Simulation summary

With GGA-PBEsol, we obtain for the band of the Si-O stretch of OH bonded to Si (mixed with the bend of OH bonded to Si; the lower in wavenumber of 2 such; one mode per cell) at the reacting site after the step O-HfCl3* + H2O → O-HfCl2(OH)* + HCl (earlier: HfCl4 binds at O-H and loses Cl as HCl) on α-cristobalite SiO2(101) with 4.9 single silanols per nm² (1.6 nm² cell) (remark: not checked against measurements; the product may have lower forms; rough, from few k-points) an infrared band strength per cell, summed over the two in-plane axes of 74 km/mol.